F at an interstitial site in amorphous In-Ga oxide (In:Ga = 3:1 at. ratio), site where it relaxes to a fluoride ion in charge state -1, F coordinated to two In atoms at 2.06 and 2.17 Å, E_F at the CBM, relative to ½F2 | HSE06 (relaxed in HSE06) (remark: a learned potential made the glass; not checked against measurements; one site in one model; includes a lasting rearrangement of the glass) | formation energy (charge -1): -2.89 eV
N_O near the a-SiO2/a-InGaZnO4 interface, 0.3 Å into the amorphous SiO2 from interface 1, at a site bonded to 1 In + 1 Si + 1 Zn, Fermi level at the VBM of amorphous InGaZnO4, against N2 molecules and O2 molecules | HISS (remark: one site in one model; a nearby site is lower; a lower state of another sort isn't counted; includes a wider rearrangement of the stack; not converged with the cell's size; an unsure charge correction; its depth differs with its charge; not checked against measurements) | formation energy (charge +4): -3.68 eV
HCO adsorbed on Ir(211) precovered with 1.6 (Cp) per nm², 1.82 nm² cell | optB88-vdW//rev-vdW-DF2 (remark: the same calculation in rev-vdW-DF2 missed its lab check on clean surfaces) | formation energy (against CH4(g), H2O(g) and H2(g)): 0.64 eV
amorphous indium gallium zinc oxide (In:Ga:Zn = 4:1:1 in atomic ratio) with interstitial chlorine, at a site where it rests at charge -1 as a chloride ion, with Cl bonded to In at 2.60 Å, In at 2.77 Å, In at 2.85 Å, In at 2.87 Å, Fermi level at the conduction band minimum, against ½Cl2 | HSE06 (remark: a learned potential made the glass; not checked against measurements; one site in one model) | formation energy (charge -1): -0.22 eV
V_Si near the SiO2/Si0.5Ge0.5(001) interface (Si0.5Ge0.5 strain-relaxed), 0.8 Å into the Si0.5Ge0.5 from interface 2, at a site bonded to 1 Ge + 2 O + 1 Si, Fermi level at the VBM of Si0.5Ge0.5, against Si | r²SCAN (remark: one site in one model; not checked against measurements) | formation energy (charge 0): 2.63 eV
an interstitial O2 molecule in amorphous In-Ga-Zn oxide (In:Ga:Zn = 5:1:6), at a site beside a void where it rests at charge 0 as a triplet O2 molecule, with O bonded to no metal, and O bonded to Zn at 2.32 Å, Fermi level at the conduction band minimum, against O2 gas | DD-PBE0 (remark: a learned potential made the glass; not checked against measurements, and a related check on crystals missed; without dispersion; one site in one model; includes a lasting rearrangement of the glass) | formation energy (charge -2): -0.49 eV
N_i point defect near the SiO2-on-Si3N4 interface, depth of 1.2 Å in amorphous SiO2 from interface 1, 1 N neighbor(s) in charge state +3, 3 Si neighbor(s) in charge state -3, E_F = E_VBM of a-Si3N4, referenced to molecular N2 | HISS (remark: one site in one model; includes a wider rearrangement of the stack; the defect moves or rebonds away from this site; not converged with the cell's size; not checked against measurements) | formation energy (charge -3): 11.47 eV
cyclo[CH(SiCl2)CHCHCHCH]* on Si/Ti-terminated Ti5Si3(0001) | RPBE//rev-vdW-DF2 (remark: the same calculation in rev-vdW-DF2 missed its lab check; the program warned about an electronic state; some starts fell apart, so it may be short-lived) | formation energy (against HCl(g), SiH4(g), CH4(g) and H2(g)): 4.15 eV
adsorbed CH3N(CH2)CH2CH2N(CH3)CH3 on Al-terminated Ni2Al3(10-11) | optB88-vdW//rev-vdW-DF2 (remark: the same calculation in rev-vdW-DF2 missed its lab check) | formation energy (against CH4(g), NH3(g) and H2(g)): 3.87 eV
Al2O3/Si(001) interface with a nearby oxygen vacancy, 2.3 Å into the amorphous Al2O3 from interface 2, the lower (001) face of Si against Al2O3, at a site bonded to 3 Al, Fermi level at the VBM of Si, against O2 molecules | HSE06 (remark: one site in one model; includes a wider rearrangement of the stack; not checked against measurements) | formation energy (charge +1): 5.03 eV
CHCNH adsorbed on Pt(111) | RPBE//rev-vdW-DF2 (remark: the same calculation in rev-vdW-DF2 missed its lab check) | formation energy (against CH4(g), NH3(g) and H2(g)): 3.72 eV
SiH3SiH2 adsorbed on Mo(321) with a precoverage of 3.6 N(CH3)2 nm⁻², periodic surface cell of 1.11 square nanometres | optB88-vdW//rev-vdW-DF2 (remark: the same calculation in rev-vdW-DF2 missed its lab check on clean surfaces; an adsorbed state may be short-lived) | formation energy (against SiH4(g) and H2(g)): -0.64 eV
Si vacancy defect near the (001) Si/HfSiO4 interface, 1.8 Å into the Si from interface 1 (upper Si(001) face against HfSiO4), 4 Si-bonded site, E_F at VBM(Si), Si reservoir | HISS (remark: one site in one model; a nearby site is lower; a lower state of another sort isn't counted; the defect moves or rebonds away from this site; its rebonding leaves an atom further out short of a bond; not converged with the cell's size; not checked against measurements) | formation energy (charge -1): 4.34 eV
CH3NC(CH2)NCH3 adsorbed on θ-CuAl2(101) (Al/Cu-terminated) | RPBE//rev-vdW-DF2 (remark: the same calculation in rev-vdW-DF2 missed its lab check) | formation energy (against CH4(g), NH3(g) and H2(g)): 5.66 eV
near-interface oxygen vacancy at SiO2/4H-SiC(1-100), 1.3 Å into the amorphous SiO2 from interface 1, at a site bonded to 2 Si, Fermi level at the VBM of 4H-SiC, against O2 molecules | HSE06 (remark: one site in one model; not checked against measurements) | formation energy (charge 0): 4.87 eV
NH2 adsorbed on Ru(0001) precovered with 3.9 C2H5 per nm², 1.02 nm² cell | optB88-vdW//rev-vdW-DF2 (remark: the same calculation in rev-vdW-DF2 missed its lab check on clean surfaces) | formation energy (against NH3(g) and H2(g)): -0.55 eV | change in adsorption energy from the clean surface (positive if weaker): 0.19 eV
SiH2Cl adsorbed on Si-terminated tetragonal WSi2(112) precovered with 4.0 N(CH3)2 per nm², 1.24 nm² cell | RPBE//rev-vdW-DF2 (remark: the same calculation in rev-vdW-DF2 missed its lab check on clean surfaces) | formation energy (against SiH4(g), HCl(g) and H2(g)): -0.20 eV | change in adsorption energy from the clean surface (positive if weaker): 1.00 eV
SiF3 adsorbed on Ru/Si-terminated CsCl-type RuSi(110) precovered with 14.4 Si per nm², periodic surface cell of 0.97 square nanometres | RPBE//rev-vdW-DF2 (remark: the same calculation in rev-vdW-DF2 missed its lab check on clean surfaces) | formation energy (against HF(g), SiH4(g) and H2(g)): -3.49 eV | change in adsorption energy from the clean surface (positive if weaker): 0.48 eV
CH2CH2OH adsorbed on the Rh(111) surface with 1.9 preadsorbed acetylacetonate ligands per nm², 1.57 nm² cell, acac: acetylacetonate | RPBE//rev-vdW-DF2 (remark: the same calculation in rev-vdW-DF2 missed its lab check on clean surfaces) | formation energy (against CH4(g), H2O(g) and H2(g)): 2.77 eV
interstitial O in amorphous Ga-Zn oxide (Ga:Zn = 1:2), at a site where it rests at charge 0 as a peroxide ion, with O bonded to Ga at 1.94 Å, Ga at 1.94 Å, and O bonded to Zn at 2.05 Å, Zn at 2.06 Å, Fermi level at the conduction band minimum, against ½O2 | HISS (remark: a learned potential made the glass; not checked against measurements, and a related check on crystals missed; one site in one model) | formation energy (charge 0): 1.00 eV
Hf(HN(CH3)2)(N(CH3)2)2Cp(NH) adsorbed on Hf/N-terminated HfN(100) | rev-vdW-DF2 (remark: this method missed its lab check; some starts fell apart, so it may be short-lived) | formation energy (against Hf(s), CH4(g), NH3(g) and H2(g)): 5.00 eV
Ga on As's site near the interface of Al2O3 on As-terminated GaAs(001), 6.5 Å into the GaAs from interface 2, the lower As-terminated (001) face of GaAs against Al2O3, at a site bonded to 4 Ga, Fermi level at the VBM of GaAs, against α-Ga and grey As | r²SCAN (remark: one site in one model; not converged with the cell's size; not checked against measurements) | formation energy (charge +1): 2.84 eV | formation energy (charge 0): 2.26 eV
near-interface oxygen vacancy in the Al2O3/In-terminated InP(001) stack, 5.8 Å into the amorphous Al2O3 from interface 2, the lower cation-terminated (001) face of InP against Al2O3, at a site bonded to 3 Al, Fermi level at the VBM of InP, against O2 molecules | r²SCAN (remark: one site in one model; a nearby site is lower; a lower state of another sort isn't counted; not converged with the cell's size; a lower structure may be missing; not checked against measurements) | formation energy (charge +2): 5.11 eV
atomic H adsorbed on Si-terminated CoSi2(111) precovered with 2.7 (Cp) per nm², 1.49 nm² cell | r2SCAN+rVV10//rev-vdW-DF2 (remark: the same calculation in rev-vdW-DF2 missed its lab check on clean surfaces; the search may have missed a lower arrangement of the layer) | formation energy (against H2(g)): -0.52 eV
Li_i near the a-Al2O3/a-InGa3Zn2O8 interface, 0.6 Å into the amorphous Al2O3 from interface 2, bonded to 1 Al + 5 O at charge +1, Fermi level at the VBM of amorphous InGa3Zn2O8, against bcc Li | HISS (remark: one site in one model; a hybrid's energy for a metal is a doubtful reference; not checked against measurements) | formation energy (charge +1): -4.75 eV
CH2CH adsorbed on Al/Rh-terminated RhAl(110) precovered with 15.8 Al per nm², 1.01 nm² cell | optB88-vdW//rev-vdW-DF2 (remark: the same calculation in rev-vdW-DF2 missed its lab check on clean surfaces; the surface itself rearranges) | formation energy (against CH4(g) and H2(g)): 2.03 eV | change in adsorption energy from the clean surface (positive if weaker): -0.06 eV
SiHCl2 adsorbed on Ni-terminated δ-Ni2Si(100) (axes b < a < c) precovered with 5.7 Cl per nm², periodic surface cell of 1.05 square nanometres | RPBE//rev-vdW-DF2 (remark: the same calculation in rev-vdW-DF2 missed its lab check on clean surfaces; the layer rearranges into a higher form than its reference, and a lower one may exist) | formation energy (against HCl(g), SiH4(g) and H2(g)): -1.44 eV | change in adsorption energy from the clean surface (positive if weaker): 0.89 eV
interstitial O near the interface of amorphous Al2O3 on amorphous InGaZnO4, 4.1 Å into the amorphous InGaZnO4 from interface 2, bonded to 1 Ga + 1 O + 1 Zn at charge 0, bonded to 1 Al + 2 In + 1 Zn at charge -2, Fermi level at the VBM of amorphous InGaZnO4, against O2 molecules | HSE06 (remark: one site in one model; not converged with the cell's size; its depth differs with its charge; not checked against measurements) | formation energy (charge -1): 2.90 eV
an O vacancy near the interface of HfO2 on GaAs(110), 4.2 Å into the amorphous HfO2 from interface 1, the upper (110) face of GaAs against HfO2, at a site bonded to 4 Hf, Fermi level at the VBM of GaAs, against O2 molecules | HSE06 (remark: one site in one model; includes a wider rearrangement of the stack; not checked against measurements) | formation energy (charge 0): 6.21 eV | formation energy (charge -1): 7.63 eV
Zr on Si's site near the interface of Hf0.5Zr0.5O2/SiO2 on Si(001), 0.4 Å into the amorphous SiO2 from interface 3, the second interface of SiO2 with Hf0.5Zr0.5O2, at a site bonded to 4 O, Fermi level at the VBM of Si, against hcp Zr and Si | HISS (remark: one site in one model; a hybrid's energy for a metal is a doubtful reference; not checked against measurements) | formation energy (charge 0): -1.16 eV
F dopant at the O site of amorphous In-Zn-O with cation ratio In:Zn = 2:1, O site originally coordinated by three In at 2.05, 2.11 and 2.13 Å, Fermi level at the CBM, relative to ½F2 and ½O2 | HISS (remark: a learned potential made the glass; not checked against measurements; one site in one model; includes a lasting rearrangement of the glass) | formation energy (charge +1): -0.95 eV
N_O near the a-HfO2/a-InGa3Zn2O8 interface, 1.9 Å into the amorphous HfO2 from interface 1, at a site bonded to 3 Hf + 1 Zn, Fermi level at the VBM of amorphous InGa3Zn2O8, against N2 molecules and O2 molecules | r²SCAN (remark: one site in one model; includes a wider rearrangement of the stack; not checked against measurements) | formation energy (charge +2): 1.91 eV | formation energy (charge +1): 3.23 eV